DFT results

Calculations on ordered PbS0.25Te0.75 (R-3m) (R3m ordering, 25% unlike pairs) with DFT (r2SCAN) yield a formation energy of -0.54 eV/atom.

Calculations on ordered Sn0.2Ge0.8Te (C2/m) with DFT (PBEsol) yield a formation energy of -0.13 eV/atom.

Calculations on Bi2Sc2Rb2S (I4/mmm) with DFT-LDA (remark: doubtful: it includes the strain energy of another functional's geometry) yield a formation energy of -1.12 eV/atom.

With rSCAN, we obtain for Bi2AuK5 (R-3m) (remark: doubtful: it includes the strain energy of another functional's geometry) a formation energy of -0.51 eV/atom.

With DFT (PBEsol), we obtain for RhTlS2 (R3m) a formation energy of -0.47 eV/atom.

Calculations on AgFeBr2I2 (C2) with DFT (r2SCAN) yield a formation energy of -0.64 eV/atom.

Calculations on BiLa4Mg4As3O2 (Amm2) with DFT-LDA (remark: doubtful: it includes the strain energy of another functional's geometry) yield a formation energy of -1.49 eV/atom.

With PBE+U, we obtain for Mn3BaO6 (C2/m) a formation energy of -2.21 eV/atom.

Calculations on Na2SiSe3 (Cmc21) with SevenNet-0 (machine-learned potential) yield a formation energy of -0.85 eV/atom.

With MACE-MPA-0 (machine-learned potential), we obtain for Ti2N2S (P-3m1) a formation energy of -1.39 eV/atom.

With SG4, we obtain for Ta3VC3Si (R3m) (remark: doubtful: it includes the strain energy of another functional's geometry) a formation energy of -0.53 eV/atom.

Calculations on PdSBr (C2/m) with DFT-LDA (remark: doubtful: it includes the strain energy of another functional's geometry) yield a formation energy of -0.49 eV/atom.

Calculations on Pd2V2GeSi (Pmc21) with AM05 (remark: doubtful: it includes the strain energy of another functional's geometry) yield a formation energy of -0.46 eV/atom.

With DFT (r2SCAN), we obtain for PdPt4Ni3 (I4/mmm) a formation energy of -0.11 eV/atom.

Calculations on NbSn2 (I4/mcm) with AM05 (remark: doubtful: it includes the strain energy of another functional's geometry) yield a formation energy of -0.12 eV/atom.

Calculations on SnIn2 (Fm-3m) with vdW-DF-cx yield a formation energy of 0.06 eV/atom.

With MS0, we obtain for AgNa2RbO2 (I4/mmm) a formation energy of -1.08 eV/atom.

Calculations on GaKTe2 (I-42d) with PET-MAD-S 1.6 (machine-learned potential) yield a formation energy of -0.84 eV/atom.

With MS2, we obtain for PbSe3 (P21/m) (remark: doubtful: it includes the strain energy of another functional's geometry) a formation energy of -0.14 eV/atom.

With MS0, we obtain for PbCdLi2O4 (Imma) (Imma ordering, 46% unlike pairs) (remark: doubtful: it includes the strain energy of another functional's geometry) a formation energy of -1.37 eV/atom.

Calculations on Pb2Nb3 (P4/mbm) with DFT-LDA (remark: doubtful: it includes the strain energy of another functional's geometry) yield a formation energy of 0.42 eV/atom.

Calculations on Sr2LuBiO6 (C2/m) with WC (remark: doubtful: it includes the strain energy of another functional's geometry) yield a formation energy of -2.55 eV/atom.

With MS-PBEl, we obtain for PbSnZn2As4 (Ama2) (remark: doubtful: it includes the strain energy of another functional's geometry) a formation energy of -0.08 eV/atom.

With DFT (r2SCAN), we obtain for SrMgPd2Zn (I-4m2) a formation energy of -0.58 eV/atom.

Calculations on Pb3PtBa (I4mm) with DFT (PBEsol) yield a formation energy of -0.47 eV/atom.

Calculations on Co2W (C2/m) with DFT (PBEsol) yield a formation energy of 0.00 eV/atom.

Calculations on GaNiPdTi (F-43m) with DFT (r2SCAN) yield a formation energy of -0.58 eV/atom.

Calculations on Lu2C (P-3m1) with MS2 (remark: doubtful: it includes the strain energy of another functional's geometry) yield a formation energy of -0.34 eV/atom.

With PET-OMat-S (machine-learned potential), we obtain for PtZr3S6Se2 (P3m1) (remark: doubtful: it includes the strain energy of another functional's geometry) a formation energy of -1.23 eV/atom.

Calculations on Sb3S4 (P63/m) with DFT (PBEsol) yield a formation energy of -0.09 eV/atom.

Calculations on Bi4Li3La3 (I-43d) with hybrid DFT (HSE06) (remark: doubtful: it includes the strain energy of another functional's geometry) yield a formation energy of -0.90 eV/atom.

Calculations on GaAl3N2P2 (P3m1) with PET-MAD-S 1.6 (machine-learned potential) yield a formation energy of -0.64 eV/atom.